With RPBE on r2SCAN+rVV10 geometries, we obtain for a shorted capacitor of polar (Pca21) HfO2 (001) between Ta(110) electrodes (8 cation planes thick, bcc Ta strained to fit the film, abrupt single-domain model, polarization counted from cubic fluorite) (remark: not checked against measurements) an electric field in the film perpendicular to the interfaces (positive in the polarisation direction) of 3.9 MV/cm.

Calculations on gaseous Y(NMe2)2(OH) (name: bis(dimethylamido)(hydroxo)yttrium) with CCSD(T)//ωB97X-D3(BJ) (remark: not checked against measurements) yield a vertical ionisation energy (VIE) of 7.60 eV, an adiabatic ionisation potential (AIP) of 7.02 eV, an electron affinity (vertical) of 0.18 eV, an EA_ad of 0.46 eV and a vertical electron detachment energy of the anion of 0.66 eV.

Calculations on t-phase Hf0.25Zr0.75O2 (P42/nmc) with 6.25% Gd (cation-site basis) and 1.56% compensating O vacancies (O-site basis) (zero external stress, random alloy modelled by one Zr23Hf7Gd2O63 SQS) with r2SCAN meta-GGA (remark: the same calculation in r2SCAN+rVV10 missed its lab check) yield an energy above the polar orthorhombic phase (Pca2_1) of 12.1 meV per formula unit.

Calculations on Se(N) in β-silicon nitride (charge -2, spin 1/2, on the N site with 3 Si at a mean 1.74 Å, about C1 symmetry, nucleus: Si with 4 N at 1.70 to 1.75 Å, 5.51 Å from the atom with the most spin) with r2SCAN on HSE06 geometries (remark: this charge is never the stable one) yield a spin density integrated over the atom's Voronoi cell of 0.005 electrons.

With PBE0-D3(BJ)/SMD//B3LYP-D4, we obtain for the aqueous oxidation of the Ge-Ge bond of Ge(OH)2F-GeH3 (a cluster model of germanium) by peracetic acid (3 further explicit waters, etchant at 1 mol/L, multistep oxidation) (remark: this method missed its lab check; ωB97M-V's barriers for Ge and SiGe are far above those from measured etch rates) a Gibbs free energy of activation ΔG‡ at 25 °C for the greatest climb from the reactants or any previously reached minimum of 95.0 kJ mol⁻¹ and a per-bond log10 TST rate (rate in s⁻¹) for 1 M etchant at T = 25 °C of -3.9.

Calculations on the etch step (*O)SiF3 + HF(g) + NH3(g) → *OH + NH3(g) + SiF4(g) (HF breaking the last Si-O back bond, with NH3 as the proton's relay; once the site has reacted with 2 HF) on α-cristobalite SiO2(101) with a single-silanol density of 4.9 × 10^14 cm⁻² (1.63 nm^2 surface supercell) with r2SCAN+rVV10 (remark: not checked against measurements) yield a ΔE_rxn (separated reactants → separated products) of -0.16 eV, an E(adsorbed products) − E(separated reactants) of -1.08 eV and a co-desorption energy of the two gaseous products of 0.92 eV.

With r2SCAN meta-GGA, we obtain for vanadium (V, which isn't a vacancy) on Al's site in InAl3As4 [P-43m] (an ordered alloy) an unpaired-electron count n_unp at a net charge of +1 of 1, an unpaired-electron count n_unp at a net charge of 0 of 2, an unpaired-electron count n_unp at a net charge of -1 of 3, a μ_V in the PAW sphere at defect charge state q = +1 of 1.35 μ_B, a μ_V in the PAW sphere at defect charge state q = 0 of 1.97 μ_B and a μ_V in the PAW sphere at defect charge state q = -1 of 2.45 μ_B.

With binary-encounter-Bethe (BEB) theory on G0W0 levels//ωB97X-D3(BJ), we obtain for gaseous CuCl(thf) (name: chloro(tetrahydrofuran)copper) (remark: not checked against measurements) a total electron-impact ionization cross section at the peak of 18.7 Å² and an electron energy at the ionization cross section maximum of 90 eV.

With HISS, we obtain for an N vacancy near the interface of Al0.5Ga0.5N strained in-plane to the GaN(0001) lattice (3.6 Å into the GaN from interface 2 (N-face (000-1) GaN against Al0.5Ga0.5N), site bonded to 4 Ga) (remark: one site in one model; a metastable level in HSE06; the same calculation in HSE06 missed its lab check) a Fermi level position above the GaN VBM where the stable charge state changes between +3 and +2 of 0.94 eV and a Fermi level position above the GaN VBM where the stable charge state changes between +2 and +1 of 0.86 eV.

With RPBE//rev-vdW-DF2, we obtain for the Rh(100) surface with a layer of adsorbed MeCp ligands (cell cross-section 1.16 nm^2) (remark: not checked against measurements; a forced packing, past saturation) a ΔEf per adsorbate at 4.3 nm^-2 vs. CH4(g) and H2(g), mean of 7.70 eV.

Calculations on hydrogen interstitial (H_i) in a-In-Ga-Zn-O with In:Ga:Zn = 2:2:1 (168-atom supercell, sample 8, EF at the CBM, referenced to ½H2) with DD-PBE0 (remark: a learned potential made the glass; the activation energy is too high, to judge by measurements) yield a formation plus migration energy for long-range diffusion, from the lowest-energy site, charge state +1 of 0.58 eV.

With r2SCAN+rVV10//rev-vdW-DF2, we obtain for the reaction 21/4 ZrSi2(s) + ZrCpCl3(g) → 11/2 ZrSi(s) + 5 SiC(s) + 3/4 ZrCl4(g) + 5/2 H2(g) (remark: this method missed its lab check, putting depositions too far uphill) a ΔE_elec of reaction of -2.78 eV, a free energy of reaction, ΔGr, at 200 °C and a partial pressure of 1 bar for each gas of -4.14 eV, a free energy of reaction, ΔGr, at 300 °C and a partial pressure of 1 bar for each gas of -4.31 eV and a free energy of reaction, ΔGr, at 400 °C and a partial pressure of 1 bar for each gas of -4.47 eV.

With r2SCAN molecular dynamics, we obtain for the recoil ejection of HF from the surface of rearranged form of amorphous HfO2 with F, then modified (added HF: 5.0 per nm²) (COM kick to HF along the outward normal, E_recoil = 1.587 eV, 1 F-Hf bond to slab, group's F at depth 2.49 Å from topmost atom, A_cell = 1.19 nm², T = 0 K, one run) (remark: may be off, as the trajectory didn't conserve energy well; a learned potential made the glass) a sum of the sphere-projected local magnetic moments on the HF at 13.3 fs of 0.00 μ_B, a sum of the sphere-projected local magnetic moments on the HF at 28.3 fs of 0.00 μ_B, a sum of the sphere-projected local magnetic moments on the HF at 46.3 fs of 0.00 μ_B, a sum of the sphere-projected local magnetic moments on the HF at 64.3 fs of 0.00 μ_B, a sum of the sphere-projected local magnetic moments on the HF at 85.3 fs of 0.00 μ_B and a sum of the sphere-projected local magnetic moments on the HF at 109.3 fs of 0.00 μ_B.

With r2SCAN ΔSCF on r2SCAN+rVV10 geometries, we obtain for a C atom (in C2H6N; bonded to 3 H and N; one of 2 alike) of the adsorbed product of the step Ti(NMe2)4 → Ti(NMe2)3* + NMe2* on clean (100) surface of copper (at a coverage of 0.99/nm²) (remark: not checked against measurements; the product may have lower forms) a core-level C 1s binding-energy shift (relative to C bonded to 3 H and N in gaseous Ti(NMe2)4, a mean over 8 such atoms, after adding the adsorbate-free surface's work function) of -1.00 eV, an initial-state part of the C 1s shift (relative to C bonded to 3 H and N in gaseous Ti(NMe2)4, a mean over 8 such atoms, after adding the adsorbate-free surface's work function) of 1.19 eV and a final-state (screening) part of the C 1s shift (relative to C bonded to 3 H and N in gaseous Ti(NMe2)4, a mean over 8 such atoms, after adding the adsorbate-free surface's work function) of -2.19 eV.

With TASK on r2SCAN geometries, we obtain for ZnTe (space group F-43m) doped with N to 1.1×10²¹ cm⁻³ (6.25% substitution of Te) (neutral dopants in a periodic supercell, lattice constants fixed at the undoped r2SCAN+rVV10 values, without SOC) (remark: not checked against measurements) a Fermi level position below the valence band maximum of the undoped host at the same hole concentration with a jellium background of 0.257 eV.

With G0W0@ωB97X-D3(BJ)//ωB97X-D3(BJ), we obtain for gaseous InCl(OH) (name: chloro(hydroxo)indium) (remark: not checked against measurements) an IE of occupied level 7, numbered from the top with degenerate levels merged of 13.8 eV, an IE of occupied level 8, numbered from the top with degenerate levels merged of 16.1 eV, an IE of occupied level 9, numbered from the top with degenerate levels merged of 24.0 eV, an IE of occupied level 10, numbered from the top with degenerate levels merged of 25.4 eV, an IE of occupied level 11, numbered from the top with degenerate levels merged of 25.5 eV and an IE of occupied level 12, numbered from the top with degenerate levels merged of 25.6 eV.